Calculated properties

At the r2SCAN+rVV10 level, Rb2HgBe15NiHf16Te16 (P1) shows a G of 26 GPa and an elastic modulus of 63 GPa.
According to r²SCAN, Ba3Mo3O20Rb2Re2 (I41/a, tetragonal) has a G of 19 GPa and an elastic modulus of 50 GPa.
At the r²SCAN level, NiS8W4 (P63mc, hexagonal) shows a G of 56 GPa and an elastic modulus of 139 GPa.
At the r2SCAN+rVV10 level, InLiTe4Zn2 (I-42m, tetragonal) shows a G of 17 GPa and an elastic modulus of 45 GPa.